First-principles data

Formula & Symmetry & System & Theory & Remark & DOS near E_F (about ±0.2 eV) [states/eV per atom] \\
\hline
BiSb3Te6 & Cm, no. 8 & +3% biaxial strain in the (100) plane & PBE+D3(BJ) & doubtful & 0.052 \\